Computed values

r2SCAN+rVV10 shifted to the HSE06 gap gives C₁₄H₁₀N₄ (P1̄, No. 2) a principal refractive index at 589 nm (28° from b) of 1.60, a refractive index at 589 nm for light polarized at 29° to a of 1.96 and a n(589 nm) at 37° from c of 2.29. DFT-r2SCAN gives YPt7Ge2 (I4/mmm) an ε″ (interband, 3 eV) of 17 and an ε″ (interband, 5 eV) of 8.1. r2SCAN+U+rVV10 predicts that MgV₆O₅F₁₉ (P1, No. 1) has an E_f of -2.87 eV/atom. DFT-r2SCAN gives the 119Sn Mössbauer spectrum of iridium tin sulfide (IrSn₃S) (C2/c, No. 15) a mean IS (vs. CaSnO₃ or SnO₂) of 2.33 mm/s. r2SCAN+U gives CrSb(PO₄)₂ (P2₁/m, No. 11) an absolute local spin moment on Cr including SOC of 2.41 μB. DFT-r2SCAN gives CaLa3Ni (C2/m) a DOS(E_F) of 0.86 per eV per atom. r2SCAN+rVV10 predicts that K2HfBr4Cl2 (C2/m) has an E_f of -1.99 eV/atom. DFT-r2SCAN gives zinc manganese palladium oxide (Zn₂MnPd₂O₈) (C2/m, No. 12) a mean Bader atomic volume of zinc of 10.0 Å³, a mean Bader atomic volume of manganese of 6.6 Å³, a mean Bader atomic volume of palladium of 10.9 Å³ and a mean Bader atomic volume of oxygen of 11.6 Å³. r2SCAN+SOC predicts that rubidium magnesium selenide (Rb₂MgSe₂) (Ibam, No. 72) has a valence-band spin-splitting energy of 0.00 meV, a valence-band spin-splitting strength α_v of 0.00 eV Å, an energy separation of the spin-split conduction bands of 0.00 meV and a conduction-band spin-splitting coefficient α of 0.00 eV Å. DFT-r2SCAN predicts that beta-MgAgSb has an optical absorption per unit volume of a small spherical particle in water between 400 and 700 nm of 6.1 μm²/μm³ and an optical absorption per unit volume of a small spherical particle in water between 700 and 1350 nm of 1.9 μm²/μm³. r2SCAN+U gives MoSbO₅ (P2₁/c, No. 14) an effective mass of electrons of 2.90 mₑ. DFT-HSE06 gives calcium manganese bromide (Ca₂MnBr₆) (P3̄1m, No. 162) a calculated electronic band gap of 5.07 eV.